First-principles data

Within r2SCAN meta-GGA, monoclinic Ta6Ru5Rh (C2/m, no. 12) is found to have a CIELAB lightness L* of 80, a CIE a* of 0.00, a b* of -1 and a C* (CIELAB color) of 1.
Within r2SCAN meta-GGA, trigonal Mg3ZrCu8 (P3m1, no. 156) is found to have a DOS(EF) of 0.56 per eV per atom.
Within r²SCAN+U, Li2MnV(PO4)2(OH)2 (P-1) is found to have an unsigned quadrupole coupling constant (QCC) of Mn of 34.6 MHz, a highest NQR transition frequency for Mn of 9.35 MHz, a V-site Vzz of -8.89 ×10²¹ V/m², a vanadium electric field gradient (EFG) asymmetry parameter of 0.56, an unsigned quadrupole coupling constant (QCC) of V of 11.2 MHz and a highest NQR transition frequency for V of 2.32 MHz.
monoclinic BaInF5 (P21/c, no. 14) was studied in r2SCAN meta-GGA, where its theoretical minimum direct band gap equals 5.85 eV.
tetragonal Mg2CoRh9 (P4/mmm, no. 123) was studied in r2SCAN meta-GGA, where its ρλ product along the least favorable axis equals 19.1 ×10⁻¹⁶ Ω m².
monoclinic Ag2TaV2Se6 (C2/m, no. 12) was studied in r²SCAN shifted to the HSE06 gap, where its n(589 nm) at 44° from the b axis equals 2.84, its refractive index for 589 nm light polarised at an angle of 44° to the a-axis equals 2.93 and its refractive index at 589 nm at 5° to the c axis equals 3.39.
monoclinic Ba2In(OH)7 (C2/c, no. 15) was studied in r2SCAN meta-GGA, where its atomic volume equals 11.6 Å³ per atom.
Ca2IrPt3Ga4 (P-4m2) was studied in r2SCAN meta-GGA, where its ε2^inter(3 eV) equals 7.9 and its ε2^inter(5 eV) equals 5.6.
Within r²SCAN+rVV10, orthorhombic Ca2SiSe4 (Ama2, no. 40) is found to have a Si 3p electron count per atom (filled states) of 2.3, a Se 4p electron count per atom (filled states) of 4.9 and a barycentre of the filled part of the Se 4p band referenced to the valence band edge Ev of -1.98 eV.
Fe(H3PO4)2(H2PO4)2 (P-1) was studied in r²SCAN+U+rVV10, where its E_f equals -1.75 eV/atom.
Within r²SCAN+rVV10, Ba3UZrS6 (R-3c) is found to have a shortest Zr–S bond length of 2.60 Å, a shortest U–S bond length of 2.81 Å and a shortest Ba–S bond length of 3.13 Å.
SrCa2Pd7Pt2 (R-3m) was studied in r2SCAN meta-GGA, where its Pd 4d electron count per atom (filled states) equals 9.4, its centroid of the occupied Pd 4d PDOS (EF = 0) equals -2.73 eV, its Pt 5d electron count per atom (filled states) equals 9.2 and its centroid of the occupied Pt 5d PDOS (EF = 0) equals -2.48 eV.
Within r2SCAN meta-GGA, 121Sb Mössbauer spectroscopy of monoclinic Li4Cu3Cr3Sb2O16 (Cm, no. 8) is found to have an average Mössbauer isomer shift (IS) referenced to InSb of 7.29 mm/s.
Within r2SCAN meta-GGA, orthorhombic Zr5Ga6 (Cmmm, no. 65) is found to have an ε2^inter(3 eV) of 12 and an ε2^inter(5 eV) of 11.
rhombohedral Fe3Ni (R-3m, no. 166) was studied in r2SCAN meta-GGA, where its magnetization M equals 2.27 μ_B/atom.
Within r²SCAN+U, tetragonal K3NpO2F5 (I41/a, no. 88) is found to have an energy above the convex hull of 0.0 meV atom⁻¹ and a ρ_calc of 4.29 g/cm3.
orthorhombic Mg7Ag2Au2 (Imm2, no. 44) was studied in r2SCAN meta-GGA, where its CIELAB lightness L* equals 87, its CIE a* equals -2, its b* equals 0.00 and its C* (CIELAB color) equals 2.
Within r2SCAN meta-GGA, cubic tin disulfide (Fd-3m, no. 227) is found to have a first-order pressure coefficient of the electronic gap of -32.6 meV/GPa, a theoretical band gap volume deformation potential of 1.45 eV, a theoretical hydrostatic deformation potential of the lowest direct gap (dE/d ln V) of 0.72 eV and a B of 44.5 GPa. Experiment gives SnS2 (berndtite, P-3m1) a bulk modulus of 29 GPa (single crystal, isothermal, linear P-V fit to 5 GPa, static compression).
triclinic RbCu2HfCl8 (P-1, no. 2) was studied in r²SCAN+U+rVV10, where its energy above the convex hull equals 45 meV atom⁻¹, its ρ_calc equals 3.56 g/cm3 and its energy of formation including the spin-orbit interaction equals -1.552 eV/atom.
Within r2SCAN meta-GGA, monoclinic SrYb(CN2)Cl2 (Cm, no. 8) is found to have an atomic volume of 19.6 Å³ per atom.
Within r2SCAN meta-GGA, hexagonal HfMoP (P-62m, no. 189) is found to have a real part ε1 of the complex permittivity for 633 nm light of 22 and an imaginary part of the relative permittivity at 633 nm of 19.
Within r²SCAN+rVV10, triclinic NSe2 (P1, no. 1) is found to have an elastic tensor component C45 of 0.1 GPa, an elastic tensor component C46 of -1.7 GPa and an elastic tensor component C56 of 0.1 GPa.
CuAsF6 (Fm-3m) was studied in r2SCAN meta-GGA, where its Cu 3d projected DOS at the Fermi level (states/eV per Cu atom) equals 0.83, its As 4s projected DOS at the Fermi level (states/eV per As atom) equals 0.007, its As 4p projected DOS at the Fermi level (states/eV per As atom) equals 0.003 and its F 2p projected DOS at the Fermi level (states/eV per F atom) equals 0.010.
trigonal BaMg2Sb2 (P-3m1, no. 164) was studied in r²SCAN+rVV10, where its electron mass m* in the basal (ab) plane equals 0.26 m_e and its electron effective mass me* along the c direction equals 1.7 m_e.